Computed values

Calculations on SrCu₂O₄ (I4₁/a, #88) with r2SCAN+rVV10 yield a net magnetic moment of 0.00 μB per atom.